Simulation summary

Calculations on the (110) surface plane of monoclinic lanthanum dititanate (space group C2/m) (17.3 Å thick film) with vdW-DF-cx yield a calculated lowest direct bandgap of 3.855 eV. In the lab, bulk La2Ti2O7 (monoclinic perovskite, P21) shows a band gap of 3.8 eV.
Calculations on substitutional lead on the niobium site (14-fold site) in tetragonal VNb3Ta4 (space group P4/mmm) (substituted fraction x = 1/12) with r2SCAN-L (remark: doubtful: it includes the strain energy of another functional's geometry) yield a ΔE_sub of 0.77 eV.
Calculations on a neutral silicon vacancy defect in trigonal AuSrSi (space group P3m1) (pure-element reservoirs, 54-atom supercell) with r2SCAN yield an E_f of 1.03 eV.
Calculations on the (110) surface plane of tetragonal ZnPt3V2 (space group P4/mmm) (3.8 Å thick film) with r2SCAN yield a surface energy σ of 2.33 J m⁻².